Q: What does PBEsol, quasi-harmonic to first order give for F1 Li1 S1 Sr1 (P4/nmm, no. 129)?
A: The αL (directional mean, 300 K, PBEsol) is 19.1 10⁻⁶/K, the average Grüneisen parameter at 300 K (PBEsol) is 1.40, the isochoric thermal pressure coefficient at 300 K calculated with the PBEsol functional is 2.98 MPa/K, the PBEsol linear CTE along a at 300 K is 19.2 10⁻⁶/K, the CTE along b at 300 K (PBEsol) is 19.2 10⁻⁶/K and the axial thermal expansivity in the c direction at 300 K from DFT-PBEsol is 18.9 10⁻⁶/K.

Task: estimate the r2SCAN meta-GGA result for Au3 In1 Na2 (R-3m, no. 166).
Answer: K 67 GPa, shear modulus G 23 GPa and elastic modulus 62 GPa